Simulation summary

crystal & space group & theory & calculated bandgap energy [eV] \\
\hline
Sr3Zn3Si2Ge & R32 & optPBE-vdW & 0.00 \\